Calculated properties

| Compound | Space group | Method | Remark | ΔHf [eV per atom] |
|---|---|---|---|---|
| Ca2BiSbO6 | R-3 | DFT (PBEsol) | - | -2.1 |
| tetragonal MnFeCo2 | P4/mmm, no. 123 | r2SCAN meta-GGA | - | -0.2 |
| tetragonal Ta5WRu4 | P4/mmm, no. 123 | mBEEF | doubtful: it includes the strain energy of another functional's geometry | -0.3 |
| rhombohedral ordered Sn0.25Ge0.75S1.5Se0.25Te0.25 | R3m, no. 160 | DFT-LDA | doubtful: it includes the strain energy of another functional's geometry | -0.4 |
| trigonal PtCu2 | P-3m1, no. 164 | PET-MAD-S 1.6 (machine-learned potential) | - | -0.1 |
| ScGa2AlN4 | Pm | PET-MAD-S 1.6 (machine-learned potential) | - | -1.2 |
| tetragonal CaY2Ru | P4/mmm, no. 123 | DFT-LDA | doubtful: it includes the strain energy of another functional's geometry | -0.2 |
| rhombohedral Hf2Ta2V3C7 | R3m, no. 160 | r²SCAN-L | doubtful: it includes the strain energy of another functional's geometry | -0.7 |
| tetragonal SrIrNiSb2 | P4/nmm, no. 129 | HSE06 hybrid DFT | doubtful: it includes the strain energy of another functional's geometry | -0.6 |
| orthorhombic RbAgH2Br4 | I222, no. 23 | HSE06 hybrid DFT | - | -0.8 |
| YCu2As2 | P-3m1 | DFT (PBEsol) | - | -0.6 |
| rhombohedral BaB2GeO6 | R-3, no. 148 | r2SCAN meta-GGA | - | -2.6 |
| rhombohedral CuBiSeTe | R-3m, no. 166 | TM | doubtful: it includes the strain energy of another functional's geometry | -0.2 |
| trigonal ordered In0.5Al1.5NAs | P3m1, no. 156 | HSE06 hybrid DFT | doubtful: it includes the strain energy of another functional's geometry | -0.3 |
| monoclinic ordered K1.5Na0.5AuAs | Pm, no. 6 | DFT (PBEsol) | - | -0.5 |
| tetragonal Ni5Zn2As | I4/mmm, no. 139 | r2SCAN meta-GGA | - | -0.2 |